Calculated properties

Within r²SCAN+rVV10, a shorted capacitor of wurtzite Al0.67Sc0.33N (0001) between Mo(110) electrodes (8 cation planes thick, ordered alloy with zigzag chains of the rarer cation, bcc Mo strained to fit the film, abrupt single-domain model, with 1/3 N added for each outermost cation at its top interface, polarized away from the top interface) (remark: not checked against measurements; an electrode reconstructed; includes any change in the interface's reconstruction) is found to have an uncorrected N incorporation energy at the stoichiometric interface, referenced to N₂ at 0 K of -0.96 eV per N added.